First-principles data

Within r²SCANh, BaSrSe2O6 [#148] ([1-100] axis strained uniaxially by +0.5%) is found to have a calculated bandgap of 5.49 eV.
Within DD-PBE0, InGa3Te3S [P3m1] is found to have a calculated bandgap of 1.18 eV.
Within rev-vdW-DF2, Zr2WV3 [#166] (lattice parameters set to Zr2WMo3 values) is found to have a calculated bandgap of 0.00 eV.
Within DFT-r2SCAN, BaIn2Ga2 [I4/mmm] is found to have a calculated bandgap of 0.00 eV.
Nb3Pd [#65] was studied in HSE12, where its calculated bandgap equals 0.00 eV.
SrLiSb [#187] was studied in GW (G₀W₀@r²SCAN), where its calculated bandgap equals 1.10 eV.
Mn5Pb [#65] was studied in DFT (LDA), where its calculated bandgap equals 0.00 eV.
Sn8PbSi [I-4] (on the lattice of Sn8GeSi) was studied in MS-B86bl, where its calculated bandgap equals 0.00 eV.
Ba2Au [#164] ([11-20]–[0001] shear strain: +3%) was studied in DFT-HSE06, where its calculated bandgap equals 0.00 eV.
Within PBEsol+SOC, SrZrPd2 [#123] (biaxially strained by -1.5% in the (001) plane) is found to have a calculated bandgap of 0.00 eV.
Within HSE12s+SOC, HfMo2CN2 [#107] (lattice parameters set to HfNb2CN2 values) is found to have a calculated bandgap of 0.00 eV.
MgZn3Se2Te2 [#156] (at 6 gigapascals) was studied in DFT-HSE06, where its calculated bandgap equals 1.93 eV.
Ni2CuAl [#119] was studied in DFT-HSE06, where its calculated bandgap equals 0.00 eV.
chalcopyrite magnesium silicon nitride was studied in GLLB-SC, where its calculated bandgap equals 6.49 eV. Experimentally, MgSiN2 (Pna21) has a band gap of 5.6 eV (X-ray emission and absorption).
Within r²SCAN0+SOC, Mg3Zn4S5Se2 [R3m] is found to have a calculated bandgap of 3.89 eV.
W3TiSe4Te4 [#25] was studied in HSEsol, where its calculated bandgap equals 0.00 eV.